Computed values

We ran PBE0-D3(BJ)/SMD//B3LYP-D4 with no outer waters and a literature proton hydration energy on the reaction of [SbCl(OH)$_{3}$]⁻ with Cl⁻ and H⁺ in water to give [SbCl$_{2}$(OH)$_{2}$]⁻ and H$_{2}$O (remark: not checked against measurements, and ωB97M-V/SMD's mean absolute error on binding constants is 8.1 log units) and found that its log10(K$_{eq}$) at T = 25 °C is 12.8.

We ran ωB97M-V/SMD//B3LYP-D4 with no outer waters and a literature proton hydration energy on the addition of H⁺ and HSO$_{3}$⁻ to [Hf(OH)$_{4}$(H$_{2}$O)$_{2}$](aq) with loss of H$_{2}$O to produce [Hf(SO$_{3}$)(OH)$_{2}$(H$_{2}$O)$_{3}$](aq) (ligand, in any protonation state: sulfite) (remark: not checked against measurements, and ωB97M-V/SMD's mean absolute error on binding constants is 8.1 log units) and found that its log10(K$_{eq}$) at T = 25 °C is 8.7 and its standard free energy of reaction (ΔG°_r, 25 °C) is -49.8 kJ mol⁻¹.

When the reaction [MoOF(OH)$_{3}$]⁻ + HF ⇌ [MoOF$_{2}$(OH)$_{2}$]⁻ + H$_{2}$O in aqueous solution is calculated with r2SCAN-D4/SMD//B3LYP-D4 with no outer waters (remark: not checked against measurements, and ωB97M-V/SMD's mean absolute error on binding constants is 8.1 log units), the log10(K$_{eq}$) at T = 25 °C is 7.2.

We ran LC-ωPBE-D3(BJ)/SMD//B3LYP-D4 with no outer waters on the aqueous equilibrium [Sb(OH)4]⁻ + C6H6O2 ⇌ [Sb(C6H4O2)(OH)2]⁻ + 2 H2O (ligand, in any protonation state: catecholate) (remark: not checked against measurements, and ωB97M-V/SMD's mean absolute error on binding constants is 8.1 log units) and found that its log10(K$_{eq}$) at T = 25 °C is 10.3.

We ran ωB97M-V/SMD//B3LYP-D4 with 12 explicit outer waters plus a DLPNO-CCSD(T) correction found without them on the formation of [Ti(NO$_{2}$)(OH)$_{3}$(H$_{2}$O)] from [Ti(OH)$_{4}$(H$_{2}$O)$_{2}$] and HNO$_{2}$ in aqueous solution with release of 2 H$_{2}$O (ligand, in any protonation state: nitrite) (remark: not checked against measurements, and ωB97M-V/SMD's mean absolute error on binding constants is 1.8 log units) and found that its log10(K$_{eq}$) at T = 25 °C is 6.1.

We ran ωB97M-V/SMD//B3LYP-D4 with 12 explicit outer waters plus a DLPNO-CCSD(T) correction found without them on the formation of [Ti(C$_{2}$H$_{4}$NO$_{2}$)$_{2}$(OH)$_{2}$] from [Ti(C$_{2}$H$_{4}$NO$_{2}$)(OH)$_{3}$(H$_{2}$O)] and C$_{2}$H$_{5}$NO$_{2}$ in aqueous solution with release of 2 H$_{2}$O (ligand, in any protonation state: glycinate) (remark: not checked against measurements, and ωB97M-V/SMD's mean absolute error on binding constants is 1.8 log units) and found that its log10(K$_{eq}$) at T = 25 °C is -0.6.

When the aqueous speciation reaction [ZrCl(OH)$_{3}$(H$_{2}$O)$_{2}$] + Cl⁻ + H⁺ = [ZrCl$_{2}$(OH)$_{2}$(H$_{2}$O)$_{2}$] + H$_{2}$O is calculated with LC-ωPBE-D3(BJ)/SMD//B3LYP-D4 with no outer waters and a literature proton hydration energy (remark: not checked against measurements, and ωB97M-V/SMD's mean absolute error on binding constants is 8.1 log units), the log10(K$_{eq}$) at T = 25 °C is 9.6.

We ran DLPNO-CCSD(T)/CBS//B3LYP-D4 plus ωB97M-V/SMD solvation with no outer waters on the aqueous equilibrium [Ge(OH)6]²⁻ + HF ⇌ [GeF(OH)5]²⁻ + H2O (remark: not checked against measurements, and ωB97M-V/SMD's mean absolute error on binding constants is 8.1 log units) and found that its log10(K$_{eq}$) at T = 25 °C is 11.1.

When the aqueous equilibrium [ReO3(OH)(H2O)] + HF ⇌ [ReO3F(H2O)2] is calculated with PBE0-D3(BJ)/SMD//B3LYP-D4 with 12 explicit outer waters (remark: not checked against measurements, and ωB97M-V/SMD's mean absolute error on binding constants is 1.8 log units; a species may have a lower form), the log10(K$_{eq}$) at T = 25 °C is 1.7.

We ran DLPNO-CCSD(T)/CBS//B3LYP-D4 plus ωB97M-V/SMD solvation with no outer waters on the formation of [Sn(C$_{2}$H$_{4}$NO$_{2}$)(OH)$_{3}$(H$_{2}$O)] from [Sn(OH)$_{4}$(H$_{2}$O)$_{2}$] and C$_{2}$H$_{5}$NO$_{2}$ in aqueous solution with release of 2 H$_{2}$O (ligand, in any protonation state: glycinate) (remark: not checked against measurements, and ωB97M-V/SMD's mean absolute error on binding constants is 8.1 log units) and found that its log10(K$_{eq}$) at T = 25 °C is 9.3.

We ran PBE0-D3(BJ)/SMD//B3LYP-D4 with no outer waters on the complexation reaction [VO(OH)$_{3}$] + C$_{6}$H$_{6}$O$_{2}$ ⇌ [VO(C$_{6}$H$_{5}$O$_{2}$)(OH)$_{2}$] + H$_{2}$O in aqueous medium (ligand, in any protonation state: catecholate) (remark: not checked against measurements, and ωB97M-V/SMD's mean absolute error on binding constants is 8.1 log units) and found that its log10(K$_{eq}$) at T = 25 °C is -1.4.

When the reaction [SbF$_{3}$(OH)$_{3}$]⁻ + HF ⇌ [SbF$_{4}$(OH)$_{2}$]⁻ + H$_{2}$O in aqueous solution is calculated with r2SCAN-D4/SMD//B3LYP-D4 with 12 explicit outer waters (remark: not checked against measurements, and ωB97M-V/SMD's mean absolute error on binding constants is 1.8 log units), the log10(K$_{eq}$) at T = 25 °C is 0.1.

We ran PBE0-D3(BJ)/SMD//B3LYP-D4 with 12 explicit outer waters on the formation of [Ta(C$_{5}$HF$_{6}$O$_{2}$)(OH)$_{4}$] from [TaO(OH)$_{3}$(H$_{2}$O)$_{2}$] and C$_{5}$H$_{2}$F$_{6}$O$_{2}$ in aqueous solution with release of 2 H$_{2}$O (ligand, in any protonation state: hexafluoroacetylacetonate) (remark: not checked against measurements, and ωB97M-V/SMD's mean absolute error on binding constants is 1.8 log units) and found that its log10(K$_{eq}$) at T = 25 °C is 9.3.

We ran r2SCAN-D4/SMD//B3LYP-D4 with no outer waters on [MoO$_{4}$]²⁻ + C$_{4}$H$_{6}$O$_{5}$ ⇌ [MoO$_{2}$(C$_{4}$H$_{3}$O$_{5}$)(OH)]²⁻ + H$_{2}$O in water (ligand, in any protonation state: L-malate) (remark: not checked against measurements, and ωB97M-V/SMD's mean absolute error on binding constants is 8.1 log units) and found that its log10(K$_{eq}$) at T = 25 °C is 11.2.

We ran ωB97M-V/SMD//B3LYP-D4 with 12 explicit outer waters plus a DLPNO-CCSD(T) correction found without them on the complexation reaction [Hf(OH)$_{4}$(H$_{2}$O)$_{2}$] + NH$_{3}$ ⇌ [Hf(NH$_{3}$)(OH)$_{4}$(H$_{2}$O)] + H$_{2}$O in aqueous medium (remark: not checked against measurements, and ωB97M-V/SMD's mean absolute error on binding constants is 1.8 log units) and found that its log10(K$_{eq}$) at T = 25 °C is 2.1.

We ran ωB97M-V/C-PCM//B3LYP-D4 with no outer waters on the complexation reaction [WO$_{2}$(OH)$_{2}$(H$_{2}$O)$_{2}$] + C$_{6}$H$_{6}$O ⇌ [WO$_{2}$(C$_{6}$H$_{5}$O)(OH)(H$_{2}$O)$_{2}$] + H$_{2}$O in aqueous medium (ligand, in any protonation state: phenolate) (remark: not checked against measurements, and ωB97M-V/SMD's mean absolute error on binding constants is 8.1 log units) and found that its log10(K$_{eq}$) at T = 25 °C is -2.3.